Formula  Space group  System  Theory  Remark  Result
W2Mo2C3  Pmn21  -  r²SCAN  -  shear modulus G 197 GPa; Young's modulus of elasticity 497 GPa
NaBe2AlO4  R-3m  -  HSE  -  theoretical minimum direct band gap 7.52 eV
ScIn2GaO6  Pna21  (010) surface  r²SCAN  -  surface energy γ 1.38 J m-2
YBi3O6  R3  -  HSE  -  theoretical E_gap 3.65 eV
CsK2SnBS5  P-1  -  r2SCAN+rVV10  -  theoretical minimum direct band gap 2.57 eV
iron triantimonide skutterudite  -  -  r²SCAN  -  E_form 0.05 eV atom⁻¹
Ni2PtGa3 (110)  P2_12_12_1  spin-restricted  r²SCAN  -  surface energy γ 1.53 J m-2
Ba10Ni5Ta4O30 (0001)  R-3m  slab: large  the study of adsorption in HSE06+D4 (starting from r2SCAN's structures)  -  HSE06-D4 adsorption energy of OH 2.07 eV
BaLa2O4 (100)  Fd-3m  -  r²SCAN  may be polar  surface energy γ 1.04 J m-2
Ac2GaAlO6  P4/mmm  -  HSE  -  theoretical minimum direct band gap 5.55 eV; bandgap calculated with spin–orbit coupling (SOC) 5.40 eV
Li2CaTiO4  P3_121  -  HSE  -  theoretical E_gap 6.15 eV
TiMnCo2Sb2  I-42d  -  r²SCAN  -  volume 16.8 Å³ per atom
Na2La2Ti3O10  I4/mmm  -  r²SCAN  -  net spin moment 0.00 μ_B/atom
Ra2ZrTaO6  R-3m  v_O^0 center  r²SCAN  -  change in net spin moment caused by a single vacancy 0.00 μB
AgAl3As2S2  P-4m2  -  r²SCAN  -  net spin moment 0.00 μ_B/atom
NiPt3Zn4 (101)  I4/mmm  -  RPBE  -  RPBE adsorption energy of C 3.21 eV; ΔE_ads(CH3) at the RPBE level 0.83 eV; ΔE(*C) − ΔE(*CH3) (GGA-RPBE) 2.38 eV
HfHg  P-3m1  -  r²SCAN  -  E_form -0.05 eV atom⁻¹
AgSn3Te4  Pm-3m  -  r²SCAN  -  net spin moment 0.00 μ_B/atom
LiMgPtGa (0001)  P-3m1  -  GGA-PBEsol  -  surface energy γ 0.60 J m-2
KNbSe2  P6_3/mmc  -  r2SCAN+rVV10  -  net spin moment 0.00 μ_B/atom
Al14Si3N18  P3m1  -  r²SCAN  -  theoretical E_gap 3.69 eV
NaPb5ScO12  P2_1/m  -  r2SCAN+rVV10  -  theoretical density 7.84 g/cm3; energy above the lowest-energy combination of other phases 76 meV atom⁻¹; E_coh per atom 4.31 eV atom⁻¹
TiMoB2  Amm2  -  r²SCAN  -  volume 10.2 Å³ per atom
LaPrNi8Ru2  C222  -  r²SCAN  -  bulk modulus B 148 GPa